Simulation summary

ordered Cs1.5K0.5AgSb [#6] by r²SCAN → transverse speed of sound in a polycrystal 1.162 km/s, elastic Debye temperature 112.9 K
N2NbV [#43] by PET-OMat-S (machine-learned potential) → transverse speed of sound in a polycrystal 5.530 km/s, elastic Debye temperature 847.5 K
Ir9MnV2 [#123] by r²SCAN (remark: not the ground state) → transverse speed of sound in a polycrystal 3.317 km/s, elastic Debye temperature 455.4 K
ordered Mg0.5Zn0.5Ti2Ag [#166] by r²SCAN → transverse speed of sound in a polycrystal 2.108 km/s, elastic Debye temperature 274.1 K
ordered CdS0.75Te0.25 [#6] by r²SCAN → transverse speed of sound in a polycrystal 1.763 km/s, elastic Debye temperature 195.6 K
ordered Hg0.5Zn0.5Se0.5Te0.5 [#5], P1 order with 50% unlike pairs by MACE-MPA-0+D3(BJ) (machine-learned potential) → transverse speed of sound in a polycrystal 1.497 km/s, elastic Debye temperature 163.8 K
K3NaS2Se2Zr [#35] by PBEsol → transverse speed of sound in a polycrystal 1.369 km/s, elastic Debye temperature 123.3 K
Cu2MnS4Zr [#42] by r²SCAN → transverse speed of sound in a polycrystal 2.015 km/s, elastic Debye temperature 248.8 K
AgAl2CuTe4 [#39] by PET-MAD-S 1.6 (machine-learned potential) → transverse speed of sound in a polycrystal 1.829 km/s, elastic Debye temperature 198.5 K
Bi2OYb4 [#139] by PBEsol → transverse speed of sound in a polycrystal 1.830 km/s, elastic Debye temperature 208.7 K
BrCsI2Sn perovskite [#123] by MACE-MPA-0 (machine-learned potential) → transverse speed of sound in a polycrystal 1.409 km/s, elastic Debye temperature 130.1 K
Pb4SSe2Te [Cccm] by GFN1-xTB (tight binding) → transverse speed of sound in a polycrystal 2.291 km/s, elastic Debye temperature 255.8 K
AgCuI4Mg [#39] by PET-OMat-S (machine-learned potential) → transverse speed of sound in a polycrystal 1.208 km/s, elastic Debye temperature 121.2 K
GaNi2O6P [#146] by PBEsol → transverse speed of sound in a polycrystal 3.701 km/s, elastic Debye temperature 595.8 K
AsGaO4 [#14] by r²SCAN → transverse speed of sound in a polycrystal 4.650 km/s, elastic Debye temperature 725.6 K
Mg2Cd2ZnS5 [P1], P1 order with 60% unlike pairs by PET-OMAD-S+D3(BJ) (machine-learned potential) → transverse speed of sound in a polycrystal 2.204 km/s, elastic Debye temperature 264.1 K